r2SCAN+rVV10 with HSE06 band edges gives a F-on-Te substitution in AlGaTe<sub>3</sub> [Cc, No. 9] (4a site (0.4, 0.08, 0.65), most favorable growth conditions for the defect) (remark: further charges may be stable) a formation energy ΔE<sub>f</sub> with the Fermi level at the center of the bandgap of 1.81 eV.

HSE06 gives the antifluorite ORb<sub>2</sub> (111) surface (top layer Rb, then O, from the bulk band edges) (remark: The ionisation energy lies outside the usual range, so it may be wrong) a VBM depth below vacuum of 2.17 eV.

r2SCAN+rVV10 with HSE06 band edges gives a vanadium-on-Mg substitution in AgGaMgSe<sub>3</sub> [Cm, No. 8] a trap level E<sub>t</sub> − E<sub>v</sub> (+1/0) of 0.68 eV and a trap depth E<sub>c</sub> − E<sub>t</sub> (+1/0) of 0.61 eV.

r²SCAN gives an isolated Cu solute atom in Co<sub>2</sub>InZr<sub>2</sub> [P4/mbm, No. 127] (remark: it replaces Co) a solution energy E<sub>sol</sub> at solute saturation of -0.06 eV and a volume change ΔV of 0.6 Å³ per solute atom.